First-principles data

manganese platinum nitride Mn₃PtN (P-4m2), (001) biaxial strain, ε = -3.6% by DFT-PBEsol → relative change in the (001) interplanar spacing 2.503 %
manganese lead bismuth oxide Mn₂Pb₅BiO₁₀ (I4/mmm) by PBE+U → ΔEf -1.5 eV per atom